Calculated properties

YPdRuO5 in P2/m, No. 10
functional: r2SCAN meta-GGA
calculated least direct gap: 0.26 eV

ZnWN2 in R3m, No. 160
functional: HSE06 hybrid DFT
calculated least direct gap: 2.53 eV